Simulation summary

crystal & space group & case & method & remark & result \\
\hline
Ca2Pd3Ga & R-3m & - & WC & - & electronic DOS in a window of about ±0.2 eV centered on the Fermi energy 0.405 states/eV per atom \\
MoHf$_{3}$ & No. 71 & using the Ti$_{3}$Mo cell parameters & LDA (VWN) & - & electronic DOS in a window of about ±0.2 eV centered on the Fermi energy 1.025 states/eV per atom; average v$_{F}$ 4.314 10⁵ m/s \\
VTi$_{3}$CN$_{3}$ & No. 160 & - & LDA & - & electronic DOS in a window of about ±0.2 eV centered on the Fermi energy 0.419 states/eV per atom \\
MgCa$_{3}$N & No. 221 & using the Sr$_{3}$MgN cell parameters & HSE06 & - & electronic DOS in a window of about ±0.2 eV centered on the Fermi energy 0.499 states/eV per atom \\
Sn$_{2}$Cu$_{2}$As$_{3}$Sb & No. 5 & - & LDA & - & electronic DOS in a window of about ±0.2 eV centered on the Fermi energy 0.450 states/eV per atom \\
NiGa2Se4 & P-42m & - & r2SCAN & - & electronic DOS in a window of about ±0.2 eV centered on the Fermi energy 0.212 states/eV per atom; spin polarization around the Fermi energy -92.91 %; maximum local spin moment 1.300 Bohr magnetons \\
AlTi$_{2}$N MAX phase & - & - & HLE17 & - & electronic DOS in a window of about ±0.2 eV centered on the Fermi energy 0.517 states/eV per atom \\
RhRuZrSc & No. 216 & - & MS-B86bl & - & electronic DOS in a window of about ±0.2 eV centered on the Fermi energy 0.342 states/eV per atom; average v$_{F}$ 3.874 10⁵ m/s \\
Mo2NbSi2 & P4/mbm & - & LDA & - & electronic DOS in a window of about ±0.2 eV centered on the Fermi energy 0.700 states/eV per atom \\
Cu$_{2}$Sr & No. 141 & - & r2SCAN & - & electronic DOS in a window of about ±0.2 eV centered on the Fermi energy 0.407 states/eV per atom; direction-averaged ω$_{p}$ 4.397 eV; in-plane Drude plasma frequency 3.847 eV; c-axis Drude plasma frequency 5.328 eV; ⟨ρλ⟩ (orientational average) 17.19 10⁻¹⁶ Ω m²; basal-plane resistivity scaling figure of merit (ρ$_{0λ}$) 23.61 10⁻¹⁶ Ω m² \\
LaSr$_{2}$Si$_{6}$ & No. 191 & - & PBEsol & doubtful & electronic DOS in a window of about ±0.2 eV centered on the Fermi energy 0.570 states/eV per atom \\
InZrHf & No. 129 & biaxially strained by -3.6% in the (110) plane & LDA & - & electronic DOS in a window of about ±0.2 eV centered on the Fermi energy 0.862 states/eV per atom \\
InBNAs & No. 160 & - & r2SCAN & - & electronic DOS in a window of about ±0.2 eV centered on the Fermi energy 0.160 states/eV per atom \\
Zr4PdAu & P4/mmm & - & HISS & - & electronic DOS in a window of about ±0.2 eV centered on the Fermi energy 0.477 states/eV per atom \\
Tl$_{2}$NaRbSi$_{2}$ & No. 99 & - & HSE06 & doubtful & electronic DOS in a window of about ±0.2 eV centered on the Fermi energy 0.116 states/eV per atom \\
L12 HfPt3 & Pm-3m & - & AM05+SOC & - & electronic DOS in a window of about ±0.2 eV centered on the Fermi energy 0.060 states/eV per atom \\
CrGa2S4 & P-3m1 & -0.75% biaxial strain in the (0001) plane & rVV10 & - & electronic DOS in a window of about ±0.2 eV centered on the Fermi energy 0.581 states/eV per atom; spin polarization around the Fermi energy 46.29 %; maximum local spin moment 3.079 Bohr magnetons; strain energy E$_{s}$ 0.764 meV atom⁻¹; mean in-plane stress σ$_{∥}$ (positive = tensile) -0.740 GPa \\
AlCu$_{2}$Ni & No. 216 & - & vdW-DF-C09 & - & electronic DOS in a window of about ±0.2 eV centered on the Fermi energy 0.392 states/eV per atom; average v$_{F}$ 8.248 10⁵ m/s \\
vanadium diboride & No. 166 & -1.6% strain applied along the [0001] axis & HSE06 & - & electronic DOS in a window of about ±0.2 eV centered on the Fermi energy 0.121 states/eV per atom; strain energy E$_{s}$ 3.999 meV atom⁻¹; longitudinal stress in uniaxial tension (+) or compression (−) -10.37 GPa \\
Bi$_{2}$Cu$_{4}$Ca & No. 166 & - & r2SCAN+SOC & - & electronic DOS in a window of about ±0.2 eV centered on the Fermi energy 0.311 states/eV per atom \\
Zr$_{3}$MgC & No. 221 & - & HISS+SOC & - & electronic DOS in a window of about ±0.2 eV centered on the Fermi energy 0.372 states/eV per atom \\
NiFeIr$_{2}$ & No. 119 & - & r2SCAN+rVV10 & - & electronic DOS in a window of about ±0.2 eV centered on the Fermi energy 0.830 states/eV per atom; average v$_{F}$ 2.781 10⁵ m/s; spin polarization around the Fermi energy 3.08 %; maximum local spin moment 3.137 Bohr magnetons \\
YRuAl & P-6m2 & - & HSE12s+SOC & - & electronic DOS in a window of about ±0.2 eV centered on the Fermi energy 0.523 states/eV per atom; average v$_{F}$ 5.774 10⁵ m/s \\
dizirconium carbide & No. 164 & - & r2SCAN & - & electronic DOS in a window of about ±0.2 eV centered on the Fermi energy 0.606 states/eV per atom; average v$_{F}$ 3.271 10⁵ m/s \\
BiAgMgSr & No. 216 & - & PBEsol & doubtful & electronic DOS in a window of about ±0.2 eV centered on the Fermi energy 0.127 states/eV per atom \\
PdNi2Ga & P4/mmm & +1.6% biaxial strain in the (110) plane, other dimensions held & AM05 & - & electronic DOS in a window of about ±0.2 eV centered on the Fermi energy 0.969 states/eV per atom; average v$_{F}$ 2.442 10⁵ m/s; spin polarization around the Fermi energy -44.26 %; maximum local spin moment 0.344 Bohr magnetons; strain energy E$_{s}$ 7.766 meV atom⁻¹; mean in-plane stress σ$_{∥}$ (positive = tensile) 6.623 GPa \\
PdTeSe & No. 156 & - & HSE06 & - & electronic DOS in a window of about ±0.2 eV centered on the Fermi energy 0.304 states/eV per atom; average v$_{F}$ 6.381 10⁵ m/s \\
InY$_{2}$La & No. 123 & - & TASK & - & electronic DOS in a window of about ±0.2 eV centered on the Fermi energy 0.878 states/eV per atom; average v$_{F}$ 3.472 10⁵ m/s \\
ZnCoMn$_{2}$ & No. 99 & biaxially strained by -0.75% in the (100) plane & r2SCAN & - & electronic DOS in a window of about ±0.2 eV centered on the Fermi energy 0.761 states/eV per atom; average v$_{F}$ 2.637 10⁵ m/s; spin polarization around the Fermi energy -50.49 %; maximum local spin moment 3.940 Bohr magnetons; strain energy E$_{s}$ 0.631 meV atom⁻¹; mean in-plane stress σ$_{∥}$ (positive = tensile) -0.935 GPa \\
HgCdCs$_{2}$Sb$_{2}$ & No. 187 & using the Rb$_{2}$CdHgSb$_{2}$ cell parameters & mBEEF & - & electronic DOS in a window of about ±0.2 eV centered on the Fermi energy 0.039 states/eV per atom \\
InAu$_{2}$Y$_{3}$ & No. 123 & - & r2SCAN+SOC & - & electronic DOS in a window of about ±0.2 eV centered on the Fermi energy 0.554 states/eV per atom \\
InSrK$_{2}$ & No. 123 & - & LDA & - & electronic DOS in a window of about ±0.2 eV centered on the Fermi energy 1.177 states/eV per atom \\